Simulation summary

We ran DFT-PBEsol on ZrTiN [Pmn21] and found that its formation energy is -1.53 eV/atom.
When monoclinic PdNiSi2 [P2_1/m] (+0.75% biaxial strain in the (001) plane) is calculated with DFT-PBEsol, the volume is 13.4 Å³/atom.
When cubic SrRuO3 is calculated with SCAN (remark: doubtful), the largest spin moment on one atom is 1.403 μB. Measurements on SrRuO3 (perovskite, Pnma) find an ordered moment of 1.4 μB (for Ru, neutron diffraction).
When monoclinic Hf5ZrCN5 [Cm] is calculated with r2SCAN+rVV10, the density of states within about 0.4 eV of the Fermi level is 0.273 states/eV per atom.